Calculated properties

| formula | space group | case | functional | remark | result |
|---|---|---|---|---|---|
| low quartz (SiO$_{2}$) | - | Ag-on-Si substitution, N↑ − N↓ equivalent to 2 μB at q = +1 and 1 μB at q = 0 | DD-r2SCAN | the same atoms are lower as another defect; a real capture probably passes through an excited state; the carrier changes its orbital on the way; from an extrapolated curve; such barriers missed their lab check, and real ones can be far lower | classical hole-capture energy barrier from the crossing of the configuration-coordinate curves, initial charge 0 1.21 eV |
| 4H-SiC | P63mc | vanadium (V, which isn't a vacancy) on Si's site next to a vacancy of C, on the hexagonal site of C and the quasi-cubic site of Si, net spin 1 μB at charge +2 and 2 μB at charge +1, in a metastable form at charge +1 | HSE06 | such barriers missed their lab check, and real ones can be far lower | classical hole-capture energy barrier from the crossing of the configuration-coordinate curves, initial charge +1 0.00 eV; Marcus barrier for hole capture in charge state +1 0.00 eV |